Simulation summary

Q: What does r²SCAN+rVV10 give for La-substituted Pbca HfO2 (antipolar orthorhombic), La/(all cations) = 6.25%, compensating O vacancy site fraction = 1.56% (clamped to the polar phase's (001) plane at -1% biaxial strain, in its own lowest orientation, one quasi-random Hf30La2O63 cell)?
A: The volume per cation site is 33.28 Å³ and the mean in-plane stress (positive if tensile) is -3.0 GPa.

Q: What does r²SCAN+rVV10 give for Ca-Si codoped zincblende Al0.67Sc0.33N with 2.08% and 2.08% of the cations replaced, respectively (stress-free, one quasi-random Al30Sc16SiCaN48 cell) (remark: not checked against measurements)?
A: The energy relative to the wurtzite phase is 110.0 meV per formula unit.

Task: estimate the r²SCAN+rVV10 result for cubic rocksalt (B1) AlN with lithium and phosphorus substituting 16.7% and 16.7% of the cations, respectively (stress-free, one quasi-random Al32Li8P8N48 cell).
Answer: effective coordination number of N 4.5 and mean bond length of N 1.923 Å

Task: estimate the r²SCAN+rVV10 result for the reaction Si-Si + NH3 → Si-NH2 + H-Si of one molecule with one Si-Si bond in Si-rich hydrogenated amorphous silicon nitride (a-SiN:H, 13 at.% H, Si52N56H16 supercell) (at one 2.43 Å bond picked for a low transition state, with the attacked Si bonded to 3 N and 1 Si, and the leaving Si to 1 H, 2 N and 1 Si at angles of 106°, 110° and 117° to the bond, at the transition state) (remark: the glass is a bond-switching model; other bonds change too; the highest of 2 saddles; leaves out any barrier to the bond's final parting; a higher saddle may lie on the way).
Answer: imaginary wavenumber with the rest of the glass held still 902 cm-1, distance from the attacked Si to the leaving Si 3.16 Å, distance from the attacked Si to the molecule's N 3.01 Å, distance from the molecule's N to the transferred H 1.19 Å and distance from the leaving Si to the transferred H 2.25 Å

Q: What does r2SCAN give for a Ga atom (bonded to 5 O at 1.88 to 2.01 Å) in amorphous In-Ga oxide (In:Ga = 1:5) (defect-free, quenched sample 8) (remark: such values missed their lab check; a learned potential made the glass; the sign means little, as η is near 1)?
A: The quadrupole coupling C_Q of ⁷¹Ga is 12.9 MHz and the field-gradient asymmetry η is 0.94.

Task: estimate the r²SCAN+rVV10 result for an O atom (in HO2; bonded to O, and to Si of the surface) of reacted O2 (turned into HO2 (with H from the slab, on Si)) on β-Si3N4(0001) with 6.0 Si-H and 6.0 NH per nm² (coverage 0.67 per nm²) (remark: other products may be lower).
Answer: bond length O-O 1.46 Å, bond length O-Si (to the surface) 1.67 Å and height above the adsorbate-free surface's top heavy atom 1.2 Å

Task: estimate the PBEsol result for a single Si adatom on clean α-Al2O3(0001) (remark: not checked against measurements).
Answer: adsorption energy from the free atom (negative if bound) -2.737 eV

Task: estimate the binary-encounter-Bethe (BEB) theory on G0W0 levels//ωB97X-D3(BJ) result for gaseous BMe(NMe2) (name: (dimethylamido)(methyl)boron) (remark: not checked against measurements).
Answer: electron energy at the peak of the ionization cross section 72 eV

Task: estimate the HSE06 result for interstitial H near the interface of Si3N4 on the polar faces of Al0.25Ga0.75N (2.0 Å into the Al0.25Ga0.75N from interface 2, the N face, (000-1), of Al0.25Ga0.75N against Si3N4, bonded to 1 N at charge +1, bonded to 3 Al at charge -1) (remark: one site in one model; one charge is only metastable; this method missed its lab check).
Answer: transition level above valence band of Al0.25Ga0.75N (+1/0) 4.50 eV, transition level below conduction band of Al0.25Ga0.75N (+1/0) -0.78 eV, transition level above valence band of amorphous Si3N4 (+1/0) 4.04 eV and transition level below conduction band of amorphous Si3N4 (+1/0) 0.40 eV

Q: What does PBEsol + non-self-consistent spin-orbit coupling on rescaled r²SCAN geometries give for a freestanding 0.77-nm-diameter nanowire oriented along the [110] direction of purple gold (space group Fm-3m, #225) (11 atoms per repeat, as Al7Au4, 300 K, current along the wire) (remark: not checked against measurements)?
A: The ballistic conductance (Fermi level shifted by -0.2 eV) is 4.12 G₀, the ballistic conductance (Fermi level shifted by -0.1 eV) is 3.17 G₀, the ballistic conductance (Fermi level shifted by +0.1 eV) is 4.78 G₀ and the ballistic conductance (Fermi level shifted by +0.2 eV) is 5.85 G₀.

Q: What does r²SCAN+rVV10//rev-vdW-DF2 give for the splitting of adsorbed BHN(C(CH3)(NCH3))(CH3) into surface-bound BH and N,N'-dimethylacetamidinate fragments on the (0001) face of cobalt (Me-amd: N,N'-dimethylacetamidinate) (remark: not checked against measurements)?
A: The reaction energy (each species adsorbed separately) is 0.46 eV.

Task: estimate the r²SCAN on HSE06 geometries result for the complex formed by a Zr substitutional on Al and an O substitutional on N in w-aluminum nitride (charge -1, spin 1/2, about Cs symmetry, nucleus: Al with 3 N at 1.93 to 1.96 Å, 2.7 Å from the atom with the most spin).
Answer: quadrupole coupling eQVzz/h of ²⁷Al -10.2 MHz and net spin on the atom (in its Voronoi cell) 0.087 electrons

Q: What does LC-ωPBE-D3(BJ)/SMD//B3LYP-D4 give for the HCl-mediated oxidation of the Si-H linkage of cluster SiH2(GeH3)-H (SiGe model) by H2O2 in H2O (3 further explicit waters, etchant at 1 mol/L, its parts already together, one-step oxidation) (remark: this method missed its lab check)?
A: The Gibbs energy of the reactant complex relative to the separated reactants (25 °C) is 29.9 kJ/mol, the Gibbs energy of the transition state relative to the separated reactants (Si-O forms, H-O forms, Si-H breaks, O-O breaks and H transfer, 25 °C) is 164.4 kJ/mol and the Gibbs energy of the product complex relative to the separated reactants (25 °C) is -405.4 kJ/mol.

Task: estimate the ωB97M-V//r²SCAN+rVV10 result for EtOH adsorbed on bare anatase TiO2(001) (coverage 0.78 per nm², intact) (remark: the real surface's reconstruction is left out; the surface is metastable, as it has a lower form; at best metastable, as a reacted form is lower in r2SCAN+rVV10; a bond of the surface opens).
Answer: adsorption energy (negative if bound) -1.26 eV

Task: estimate the PBEsol result for the band of the Ga-O stretch of OH bonded to Ga (3 modes per cell) at the reacting site after the step O-H* + SiMe3(NMe2) → O-SiMe3* + HNMe2 on GaAs(110) with 1 ML OH atop surface Ga and 1 ML H atop surface As (one per site) (1.4 nm² cell) (remark: the product may have lower forms).
Answer: harmonic wavenumber (intensity-weighted mean) 608 cm-1

Task: estimate the HSE06 result for Ge on P's site in zinc-blende InP (space group F-43m) (net spin 1 μB at charge 0 and 0 μB at charge -1) (remark: such energies were too low in their lab check).
Answer: vertical emission energy if radiative (electron capture at charge 0) 0.85 eV and vertical photoionization energy (hole release from charge 0) 0.50 eV

Task: estimate the RPBE//r²SCAN+rVV10 result for the reaction C2H2(g) → C2H2* (addition to dangling bonds; one C atom bonds to each site) at two neighbouring rebonded atoms at a step's foot (bare Si and bare Si) on clean 2×1-reconstructed Si(001) surface containing rebonded SB steps (4.73 nm² cell) (remark: r2SCAN+rVV10 missed its lab check on barriers; a barrierless path may exist; a higher saddle may lie on the way; a lower path may exist; a structure isn't fully relaxed; its electronic state is in doubt; the saddle may be that of another motion; the steps were kept buckled, though a level form with spins is lower in some methods).
Answer: reverse barrier 2.25 eV

Q: What does r²SCAN+rVV10//rev-vdW-DF2 give for the reaction Si2H6* → 2 SiH3* on Si-terminated NbSi2(10-12) precovered with 3.9 N(CH3)2 per nm² (1.53 nm² cell) (remark: the same calculation in rev-vdW-DF2 missed its lab check on clean surfaces' barriers; the layer rearranges into a higher form than its reference, and a lower one may exist; an adsorbed state may be short-lived; an earlier saddle may be higher; the top lies below the separated reactants or products)?
A: The activation barrier from the adsorbed reactant is -0.02 eV.

Q: What does PBEsol on HSE06 geometries give for the complex formed by a H interstitial defect and an O substitutional on N in zinc-blende boron nitride (charge +1, spin 1/2, about C3v symmetry, nucleus: N with 4 B at 1.52 to 1.58 Å, 3.26 Å from the atom with the most spin, mean of 3 alike) (remark: this charge is never the stable one)?
A: The isotropic ¹⁴N hyperfine coupling a is 0.46 MHz, the axial ¹⁴N hyperfine coupling b (A∥ = a + 2b) is 0.28 MHz, the quadrupole coupling eQVzz/h of ¹⁴N is -0.43 MHz and the net spin on the atom (in its Voronoi cell) is 0.003 electrons.

Task: estimate the one-shot HSE06 on r²SCAN+rVV10 orbitals and geometries result for a free-standing (001) film of 4 cation layers cut from tetragonal (P42/nmc) Hf0.5Zr0.5O2 (indexed on a 3.6 × 3.6 × 5.2 Å cell, Hf and Zr in alternate planes, in-plane lattice relaxed, with areas as cut, bare) (remark: not checked against measurements; the film left that phase as it relaxed, and what it became depends on the search; the k-mesh can miss a band edge).
Answer: electron affinity (mean of both faces) 3.02 eV

Q: What does r2SCAN give for Be on Ga's site next to C on O's site in beta-Ga2O3 (space group C2/m) (charge +1, on the O site with 3 Ga at 1.84 to 1.94 Å and the Ga site with 4 O at 1.84 to 1.87 Å)?
A: The Bader charge of O (one atom 3.0 Å from the defect's centre) is -1.30 e, the Bader charge of O (one atom 3.4 Å from the defect's centre) is -1.30 e, the Bader charge of Ga (one atom 3.5 Å from the defect's centre) is 1.99 e, the Bader charge of O (one atom 3.6 Å from the defect's centre) is -1.30 e, the Bader charge of O (mean over 2 atoms 3.7 Å from the defect's centre) is -1.29 e and the Bader charge of Ga (one atom 3.8 Å from the defect's centre) is 1.92 e.

Task: estimate the HSE06 result for Ge_Hf point defect close to the interface of amorphous HfO2 on amorphous SiO2 (0.1 Å into the amorphous HfO2 from interface 2, at a site bonded to 7 O, Fermi level at the VBM of amorphous HfO2, against Ge and hcp Hf) (remark: one site in one model; includes a wider rearrangement of the stack; a hybrid's energy for a metal is a doubtful reference; not checked against measurements).
Answer: formation energy (charge +2) 4.59 eV

Task: estimate the RPBE on rescaled r²SCAN geometries result for a single B atom inserted into amorphous Ti35Si22N43 (in one cell, at the most stable site, with nearby atoms Si 1.96, Si 1.99, Si 2.01, Si 2.28, Ti 2.45, Ti 2.73, Ti 2.78 Å away, without zero-point energy) (remark: not checked against measurements; a learned potential made the glass).
Answer: solution energy at the most stable site (per atom, from α-rhombohedral B) -0.39 eV

Q: What does HSE06 on r²SCAN geometries give for cubic SrTiO3 (Pm-3m) doped with Si on 6.25% of the Ti sites (1.0×10²¹ cm⁻³) (periodic array of neutral dopants, at the undoped r2SCAN lattice, no spin-orbit coupling) (remark: this method missed its lab check)?
A: The theoretical change in the band gap on doping (between the host-like band edges) is -0.027 eV.

Task: estimate the HSE06 result for a Sr substitutional on Al in magnesium aluminum oxide spinel (remark: a lower state may be missing; not checked against measurements).
Answer: zero phonon line (electron capture at charge 0) 6.16 eV, relaxation energy (electron capture at charge 0) 1.08 eV, mean phonon energy (electron capture at charge 0) 72 meV, lower bound on the Huang Rhys factor (electron capture at charge 0) 14.9, classical barrier to nonradiative capture (electron capture at charge 0) 6.00 eV and emission peak if radiative (electron capture at charge 0) 5.08 eV

Q: What does r²SCAN+rVV10 on rescaled rev-vdW-DF2 geometries give for N out-diffusion at the Ru(10-11) surface (the most weakly bound atom of an adsorbed layer of 10.6 N atoms/nm² (7 per cell), with the others left on the surface, from its most stable site up to 2.15 Å deep to that on the surface) (remark: not checked against measurements; the highest saddle may be that of a move along the surface)?
A: The overall barrier (without zero-point energy) is 1.28 eV.

Q: What does binary-encounter-Bethe (BEB) theory on G0W0 levels//ωB97X-D3(BJ) give for gaseous TeMePh (name: methyl(phenyl)tellurium) (remark: not checked against measurements)?
A: The total electron-impact ionization cross section at 8 eV is 0.228 Å², the total electron-impact ionization cross section at 10 eV is 1.17 Å², the total electron-impact ionization cross section at 12 eV is 2.79 Å², the total electron-impact ionization cross section at 15 eV is 5.66 Å², the total electron-impact ionization cross section at 20 eV is 10.8 Å² and the total electron-impact ionization cross section at 30 eV is 17.7 Å².

Task: estimate the r²SCAN+rVV10 result for one Cd atom on free-standing monolayer 1H-MoSe2 with two neighbouring empty Se columns (where it lands, in a periodic sheet of 77 atoms).
Answer: highest filled level relative to the vacuum (on the atom's side) -5.18 eV and lowest empty level relative to the vacuum (on the atom's side) -4.47 eV

Task: estimate the LAK on r²SCAN geometries result for a Zn atom (bonded to 4 O; 3.03 Å from the defect) at an O vacancy holding one H (charge -1; as H on metal; the missing O was bonded to 2 In, 1 Ga and 1 Zn; nearest metals Ga at 1.6 Å, In at 2.1 Å, In at 2.2 Å, Zn at 2.9 Å and Zn at 3.0 Å) in amorphous indium gallium zinc oxide with an atomic ratio of In:Ga:Zn = 3:2:1 (remark: such values missed their lab check; a learned potential made the glass; it may ionize in a larger cell; metals trap two of the electrons, and in HSE06 such forms are almost never as stable as charge +1).
Answer: quadrupole coupling C_Q of ⁶⁷Zn 30.5 MHz

Task: estimate the r²SCAN+rVV10 result for the removal of one surface atom as NbF5(g) on initially clean (100) surface of NbN after 7.7 N per nm² have each been replaced by 3 F (0.78 nm² cell) (remark: not checked against measurements; a rebuilt layer, which a real surface needn't reach; an upper bound; r2SCAN+rVV10's magnetism here may be an artefact; the slab may be too thin).
Answer: removal energy (at the easiest site found, with any ligands taken from the surface) 5.77 eV

Q: What does RPBE give for a single Re adatom on the Rh(110) surface (remark: the same calculation in r2SCAN+rVV10 missed its lab check on metal adatoms; the adatom is metastable, as it's lower once it enters or rearranges the surface)?
A: The adsorption energy from the free atom (negative if bound) is -5.617 eV.

Q: What does rev-vdW-DF2 give for the reaction MoH2(EtCp)2* → MoH(EtCp)2* + H* on Mo(110) precovered with 9.1 H per nm² (1.75 nm² cell) (remark: this method missed its lab check on clean surfaces' barriers)?
A: The energy of the transition state relative to the gas-phase reactant is -4.14 eV and the energy of the transition state less that on the clean surface, both relative to the gas is 0.47 eV.